Simulation summary

Compound & Case & Functional & Remark & Result \\
\hline
amorphous SiO2 with 4.1 OH per nm² & band of the O-H stretch of hydrogen-bonded OH bonded to Si (the higher in wavenumber of 2 such; 2 modes per cell), 1.5 nm² cell & r2SCAN+rVV10 & not checked against measurements; one small patch, and a learned potential made the glass & infrared intensity (per cell, field normal to the surface) 22 km/mol \\
Si(100)-(2×1), with one NH2 and one H on each dimer, and every NH2 on the same side of the row & band of the antisymmetric N-H stretch of NH2 bonded to Si (4 modes per cell) at the reacting site before the step N-H* + HfCl4 → N-HfCl3* + HCl, 1.2 nm² cell & DFT-PBEsol & not checked against measurements; rough, from few k-points & infrared intensity (per cell, summed over both in-plane directions) 270 km/mol \\
hydroxylated α-Al2O3(0001), with 15.3 bridging OH per nm² & band of the umbrella of CH3 bonded to O (mixed with the C-C stretch of CH bonded to two C; one mode per cell) at the reacting site after the step O-H* + Hf(MeCp)2Me(OMe) → O-Hf(MeCp)2(OMe)* + CH4, 1.4 nm² cell & rev-vdW-DF2 & not checked against measurements; the product may have lower forms & infrared intensity (per cell, field normal to the surface) 0.0 km/mol \\
AlN(10$\bar{1}$0) with 1 ML NH$_{2}$ atop surface Al and 1 ML H atop surface N (one per site) & band of the symmetric N-H stretch of weakly hydrogen-bonded NH2 bonded to Al (3 modes per cell) at the reacting site before the step N-H* + Hf(NEtMe)4 → N-Hf(NEtMe)3* + HNEtMe, in-plane cell area of 0.9 nm² & DFT-PBEsol & not checked against measurements; rough, from few k-points & infrared intensity (per cell, summed over both in-plane directions) 610 km/mol \\
Si0.5Ge0.5(100), with OH on each dimer's Si and H on its Ge, on alternate sides of the row & band of the bend of GeH bonded to two Ge and Si (mixed with the bend of GeH bonded to Ge and two Si; 2 modes per cell), in-plane cell area of 1.2 nm² & DFT-PBEsol & not checked against measurements; one random arrangement of the alloy & infrared intensity (per cell, field normal to the surface) 0.1 km/mol \\
β-Si$_{3}$N$_{4}$(0001) with 6.0 NH$_{2}$/nm² and 6.0 NH/nm² & band of the rock of NH2 bonded to Mo (one mode per cell) at the reacting site after the step N-MoF5* + NH3 → N-MoF4(NH2)* + HF (earlier: MoF6 binds at N-H and loses F as HF; one surface proton had also moved), in-plane cell area of 1.5 nm² & DFT-PBEsol & not checked against measurements; the product may have lower forms; rough, from few k-points & infrared intensity (per cell, summed over both in-plane directions) 3.3 km/mol \\
clean AlAs(110) & band of the rock of CH3 bonded to C (mixed with the C-C stretch of CH3 bonded to C; the 3rd highest in wavenumber of 3 such; 3 modes per cell) at the reacting site after the step AsH2C(CH3)3(g) → AsHC(CH3)3* + H* (at two bonded surface atoms (bare Al and bare As)), in-plane cell area of 1.4 nm² & DFT-PBEsol & not checked against measurements; the product may have lower forms & infrared intensity (per cell, field normal to the surface) 0.2 km/mol \\
hydrogen-terminated germanium (100)-(2×1) with one hydrogen atom at each end of every dimer & band of the Ge-Cl stretch of Cl bonded to Ge (one mode per cell) at the reacting site after the step Ge-H* + HfCl4 → Ge-Cl* + HfHCl3, in-plane cell area of 1.3 nm² & r2SCAN+rVV10 & not checked against measurements; this method's intensities are noisy on Si and Ge, and weak ones by twofold or more; the product may have lower forms & infrared intensity (per cell, field normal to the surface) 18 km/mol \\
Mo(110) with no preadsorbed species & band of the Hf-Cl stretch of Cl bonded to Hf (one mode per cell) at the reacting site after the step HfCl4 → HfCl3* + Cl*, in-plane cell area of 1.1 nm² & rev-vdW-DF2 & not checked against measurements; the product may have lower forms & infrared intensity (per cell, field normal to the surface) 18 km/mol \\
hydroxylated monoclinic HfO$_{2}$($\bar{1}$11) with terminal and bridging OH densities of 2.3 and 2.3 nm⁻² respectively & band of the torsion of OH bonded to Hf (one mode per cell) at the reacting site before the step (O)2HfCl2* + H2O → (O)2HfCl(OH)* + HCl (earlier: HfCl4 binds at O-H and loses Cl as HCl, then the grafted group loses Cl as HCl to another O-H), in-plane cell area of 1.3 nm² & rev-vdW-DF2 & not checked against measurements & infrared intensity (per cell, field normal to the surface) 26 km/mol \\